First-principles data

Q: What does optB88-vdW//rev-vdW-DF2 give for SiH3SiH surface species on a NbSi2(10-12) slab with silicon termination (remark: the same calculation in rev-vdW-DF2 missed its lab check)?
A: The formation energy (against SiH4(g) and H2(g)) is -0.97 eV.

Task: estimate the DD-PBE0 result for F_i defect in amorphous In-Ga-Zn oxide, cation ratio In:Ga:Zn = 4:2:3 (at a site where it rests at charge -1 as a fluoride ion, with F bonded to In at 2.25 Å, In at 2.31 Å, In at 2.46 Å, Fermi level at the conduction band minimum, against ½F2) (remark: a learned potential made the glass; not checked against measurements; one site in one model).
Answer: formation energy (charge -1) -3.54 eV

Q: What does HISS give for H_i near the a-Hf0.5Zr0.5O2/a-SiO2 interface (4.5 Å into the amorphous Hf0.5Zr0.5O2 from interface 1, bonded to 1 O at charge +2, bonded to 1 Hf + 1 Zr at charge -2, Fermi level at the VBM of amorphous Hf0.5Zr0.5O2, against H2 molecules) (remark: one site in one model; the H stays a proton, with its electrons on the stack's own atoms; not checked against measurements)?
A: The formation energy (charge 0) is 1.73 eV.

Task: estimate the optB88-vdW//rev-vdW-DF2 result for chain-C6 adsorbed on Al-terminated RuAl(100) (chain-C6: a chain of bare carbon atoms) (remark: the same calculation in rev-vdW-DF2 missed its lab check).
Answer: formation energy (against CH4(g) and H2(g)) 11.16 eV

Task: estimate the hybrid DFT (HSE06) result for F_i defect in amorphous In-Ga-Zn oxide, cation ratio In:Ga:Zn = 1:3:2 (at a site where it rests at charge -1 as a fluoride ion, with F bonded to Zn at 2.07 Å, Zn at 2.11 Å, In at 2.16 Å, Fermi level at the conduction band minimum, against ½F2) (remark: a learned potential made the glass; not checked against measurements; one site in one model).
Answer: formation energy (charge -1) -3.35 eV

Q: What does HISS give for F on O's site in amorphous In-Ga-Zn oxide (In:Ga:Zn = 2:1:3) (at an O site originally bonded to Zn at 1.85 Å, Zn at 2.10 Å, In at 2.15 Å, Fermi level at the conduction band minimum, against ½F2 and ½O2) (remark: a learned potential made the glass; not checked against measurements; one site in one model)?
A: The formation energy (charge +1) is -1.79 eV.

Q: What does rev-vdW-DF2 give for the Al/Co-terminated CoAl(110) surface with adsorbed Al(N(CH3)2)3Cl (remark: this method missed its lab check)?
A: The formation energy (against Al(s), CH4(g), NH3(g), HCl(g) and H2(g)) is 1.45 eV.

Q: What does HISS give for the O-site Cl dopant in low-density a-InGaZnO4 (5.53 g/cc) (at an O site originally bonded to Ga at 1.86 Å, Zn at 1.96 Å, In at 2.11 Å, Fermi level at the conduction band minimum, against ½Cl2 and ½O2) (remark: a learned potential made the glass; not checked against measurements; one site in one model)?
A: The formation energy (charge +1) is 1.81 eV and the formation energy (charge -1) is 1.92 eV.